{"compound": "Sr2NF", "space_group": "Fd-3m", "method": "DFT-r2SCAN", "B/G": 1.59, "longitudinal speed of sound [km s⁻¹]": 4.99, "transverse acoustic velocity [km s⁻¹]": 2.92, "Debye-averaged speed of sound [km s⁻¹]": 3.24, "θD [K]": 362, "glass limit of κ_lat [W/m-K]": 0.85}
{"compound": "Pr3RuO7", "space_group": "No. 38", "method": "DFT-r2SCAN", "B/G": 1.92, "longitudinal speed of sound [km s⁻¹]": 5.31, "transverse acoustic velocity [km s⁻¹]": 2.95, "Debye-averaged speed of sound [km s⁻¹]": 3.28, "θD [K]": 402, "glass limit of κ_lat [W/m-K]": 1.1}
{"compound": "Ba2AuAs", "space_group": "No. 225", "method": "r²SCAN+rVV10", "B/G": 1.73, "longitudinal speed of sound [km s⁻¹]": 3.18, "transverse acoustic velocity [km s⁻¹]": 1.82, "Debye-averaged speed of sound [km s⁻¹]": 2.02, "θD [K]": 191, "glass limit of κ_lat [W/m-K]": 0.38}
{"compound": "La6Ir3Ag", "space_group": "P21/m", "method": "DFT-r2SCAN", "remark": "metallic, and in good metals electrons carry most of the heat", "B/G": 3.43, "longitudinal speed of sound [km s⁻¹]": 2.91, "transverse acoustic velocity [km s⁻¹]": 1.33, "Debye-averaged speed of sound [km s⁻¹]": 1.50, "θD [K]": 143, "glass limit of κ_lat [W/m-K]": 0.32}
{"compound": "K2BiWO4(PO4)", "space_group": "Ibca", "method": "DFT-r2SCAN", "B/G": 2.76, "longitudinal speed of sound [km s⁻¹]": 4.06, "transverse acoustic velocity [km s⁻¹]": 2.01, "Debye-averaged speed of sound [km s⁻¹]": 2.25, "θD [K]": 262, "glass limit of κ_lat [W/m-K]": 0.69}
{"compound": "La2BiO5", "space_group": "No. 5", "method": "DFT-r2SCAN", "B/G": 2.68, "longitudinal speed of sound [km s⁻¹]": 4.48, "transverse acoustic velocity [km s⁻¹]": 2.24, "Debye-averaged speed of sound [km s⁻¹]": 2.51, "θD [K]": 291, "glass limit of κ_lat [W/m-K]": 0.76}
{"compound": "Bi4As2S3", "space_group": "No. 164", "method": "r²SCAN+rVV10", "B/G": 1.55, "longitudinal speed of sound [km s⁻¹]": 3.28, "transverse acoustic velocity [km s⁻¹]": 1.93, "Debye-averaged speed of sound [km s⁻¹]": 2.14, "θD [K]": 214, "glass limit of κ_lat [W/m-K]": 0.45}
{"compound": "Ca5Ag3", "space_group": "No. 140", "method": "DFT-r2SCAN", "remark": "metallic, and in good metals electrons carry most of the heat", "B/G": 2.41, "longitudinal speed of sound [km s⁻¹]": 3.67, "transverse acoustic velocity [km s⁻¹]": 1.90, "Debye-averaged speed of sound [km s⁻¹]": 2.12, "θD [K]": 205, "glass limit of κ_lat [W/m-K]": 0.43}
{"compound": "C12H8AgN3O3S", "space_group": "No. 2", "method": "r²SCAN+rVV10", "B/G": 3.79, "longitudinal speed of sound [km s⁻¹]": 3.27, "transverse acoustic velocity [km s⁻¹]": 1.45, "Debye-averaged speed of sound [km s⁻¹]": 1.63, "θD [K]": 223, "glass limit of κ_lat [W/m-K]": 0.72}
{"compound": "CuSn(SO4)2", "space_group": "P-1", "method": "DFT-r2SCAN", "B/G": 2.14, "longitudinal speed of sound [km s⁻¹]": 4.79, "transverse acoustic velocity [km s⁻¹]": 2.57, "Debye-averaged speed of sound [km s⁻¹]": 2.87, "θD [K]": 375, "glass limit of κ_lat [W/m-K]": 1.1}
{"compound": "SrPt2O4", "space_group": "No. 88", "method": "DFT-r2SCAN", "remark": "metallic, and in good metals electrons carry most of the heat", "B/G": 3.20, "longitudinal speed of sound [km s⁻¹]": 4.03, "transverse acoustic velocity [km s⁻¹]": 1.89, "Debye-averaged speed of sound [km s⁻¹]": 2.13, "θD [K]": 267, "glass limit of κ_lat [W/m-K]": 0.77}
{"compound": "(H3O)SbF6", "space_group": "No. 199", "method": "r²SCAN+rVV10", "B/G": 2.09, "longitudinal speed of sound [km s⁻¹]": 3.52, "transverse acoustic velocity [km s⁻¹]": 1.90, "Debye-averaged speed of sound [km s⁻¹]": 2.12, "θD [K]": 283, "glass limit of κ_lat [W/m-K]": 0.82}
{"compound": "Sr2MnGaO5", "space_group": "No. 46", "method": "r²SCAN+U", "B/G": 2.03, "longitudinal speed of sound [km s⁻¹]": 6.30, "transverse acoustic velocity [km s⁻¹]": 3.44, "Debye-averaged speed of sound [km s⁻¹]": 3.83, "θD [K]": 481, "glass limit of κ_lat [W/m-K]": 1.3}
{"compound": "MgNi2O4", "space_group": "No. 12", "method": "r²SCAN+U", "B/G": 2.72, "longitudinal speed of sound [km s⁻¹]": 7.41, "transverse acoustic velocity [km s⁻¹]": 3.68, "Debye-averaged speed of sound [km s⁻¹]": 4.13, "θD [K]": 571, "glass limit of κ_lat [W/m-K]": 1.8}
{"compound": "Y4Zn3Al", "space_group": "No. 47", "method": "DFT-r2SCAN", "remark": "metallic, and in good metals electrons carry most of the heat", "B/G": 1.57, "longitudinal speed of sound [km s⁻¹]": 4.81, "transverse acoustic velocity [km s⁻¹]": 2.82, "Debye-averaged speed of sound [km s⁻¹]": 3.13, "θD [K]": 328, "glass limit of κ_lat [W/m-K]": 0.72}
{"compound": "Fe4Al3B2", "space_group": "No. 123", "method": "DFT-r2SCAN", "remark": "metallic, and in good metals electrons carry most of the heat", "B/G": 1.34, "longitudinal speed of sound [km s⁻¹]": 7.94, "transverse acoustic velocity [km s⁻¹]": 4.86, "Debye-averaged speed of sound [km s⁻¹]": 5.36, "θD [K]": 739, "glass limit of κ_lat [W/m-K]": 2.1}
{"compound": "TlVO(SO4)2", "space_group": "No. 19", "method": "DFT-r2SCAN", "B/G": 1.80, "longitudinal speed of sound [km s⁻¹]": 3.63, "transverse acoustic velocity [km s⁻¹]": 2.05, "Debye-averaged speed of sound [km s⁻¹]": 2.28, "θD [K]": 280, "glass limit of κ_lat [W/m-K]": 0.73}
{"compound": "Rh2GaAl", "space_group": "Fm-3m", "method": "DFT-r2SCAN", "remark": "metallic, and in good metals electrons carry most of the heat", "B/G": 2.20, "longitudinal speed of sound [km s⁻¹]": 6.07, "transverse acoustic velocity [km s⁻¹]": 3.23, "Debye-averaged speed of sound [km s⁻¹]": 3.61, "θD [K]": 453, "glass limit of κ_lat [W/m-K]": 1.2}
{"compound": "Mg9In2Sn", "space_group": "No. 123", "method": "DFT-r2SCAN", "remark": "metallic, and in good metals electrons carry most of the heat", "B/G": 1.90, "longitudinal speed of sound [km s⁻¹]": 4.68, "transverse acoustic velocity [km s⁻¹]": 2.60, "Debye-averaged speed of sound [km s⁻¹]": 2.90, "θD [K]": 307, "glass limit of κ_lat [W/m-K]": 0.70}
{"compound": "RbBaMnO4", "space_group": "No. 62", "method": "r²SCAN+U", "B/G": 2.21, "longitudinal speed of sound [km s⁻¹]": 4.28, "transverse acoustic velocity [km s⁻¹]": 2.28, "Debye-averaged speed of sound [km s⁻¹]": 2.54, "θD [K]": 294, "glass limit of κ_lat [W/m-K]": 0.74}
{"compound": "InAl2N3", "space_group": "Cc", "method": "DFT-r2SCAN", "B/G": 1.82, "longitudinal speed of sound [km s⁻¹]": 8.07, "transverse acoustic velocity [km s⁻¹]": 4.54, "Debye-averaged speed of sound [km s⁻¹]": 5.05, "θD [K]": 658, "glass limit of κ_lat [W/m-K]": 1.8}
{"compound": "YCuTe2", "space_group": "No. 10", "method": "r²SCAN+rVV10", "B/G": 2.20, "longitudinal speed of sound [km s⁻¹]": 3.62, "transverse acoustic velocity [km s⁻¹]": 1.93, "Debye-averaged speed of sound [km s⁻¹]": 2.15, "θD [K]": 212, "glass limit of κ_lat [W/m-K]": 0.46}
{"compound": "Ta3RhAl2C", "space_group": "No. 227", "method": "DFT-r2SCAN", "remark": "metallic, and in good metals electrons carry most of the heat", "B/G": 1.47, "longitudinal speed of sound [km s⁻¹]": 6.14, "transverse acoustic velocity [km s⁻¹]": 3.66, "Debye-averaged speed of sound [km s⁻¹]": 4.05, "θD [K]": 498, "glass limit of κ_lat [W/m-K]": 1.3}
{"compound": "CuAsP", "space_group": "P21/c", "method": "DFT-r2SCAN", "B/G": 1.72, "longitudinal speed of sound [km s⁻¹]": 5.40, "transverse acoustic velocity [km s⁻¹]": 3.09, "Debye-averaged speed of sound [km s⁻¹]": 3.44, "θD [K]": 392, "glass limit of κ_lat [W/m-K]": 0.95}